ordered NbAs$_{0.25}$P$_{0.75}$ in C2
functional: DFT-PBE
lattice parameter along the a axis: 4.776 Å
b lattice parameter: 11.50 Å
c-axis lattice parameter: 4.776 Å
volumetric mass density: 6.831 g/cm³
⟨d$_{NN}$⟩: 2.548 Å
conventional unit-cell parameter β: 90.42 degrees

BaSrHf2O6 in #44, under 20 GPa
functional: GLLB-SC
electron effective mass: 0.65 m_e

SnGe$_3$SSe$_3$ in Pm
functional: rev-vdW-DF2
hole effective mass m$_h$* harmonically averaged over directions: 0.311 m_e

Sr2HfTiO6 in P4/mmm
functional: DFT-PBEsol
volume: 12.8 A^3/atom